Compound  System  Theory  Remark  Isotropic ¹¹⁵In hyperfine coupling [MHz]  Principal ¹¹⁵In hyperfine value (smallest in size) [MHz]  Principal ¹¹⁵In hyperfine value (middle in size) [MHz]  Principal ¹¹⁵In hyperfine value (largest in size) [MHz]
amorphous InGaZnO4 of low density (5.24 g/cm³)  In atom (neighbours O at 2.05, 2.05, 2.10 and 2.10 Å; nearest metal Zn at 3.24 Å; 3.48 Å from the defect) at interstitial H (charge 0; as H on metal; nearest metals In at 2.3 Å, Ga at 3.1 Å, In at 3.1 Å, Zn at 3.2 Å and In at 3.2 Å)  HSE06 on r²SCAN geometries  a learned potential made the glass; this method's Ga and In couplings were 30 to 70% too small in two measured radicals; the isotropic part lacks core polarization; this form is never the stable one in HSE06  -19.6  -19.2  -19.5  -20.0